First-principles data

wurtzite GaN (P63mc), Ge on Ga's site next to a vacancy of N, charge +1, spin 1/2, about C3v symmetry | DD-PBE0 on HSE06 geometries | summed spin population Σρ(Ga): 0.32 electrons | summed spin population Σρ(Ge): 0.30 electrons | summed spin population Σρ(N): 0.38 electrons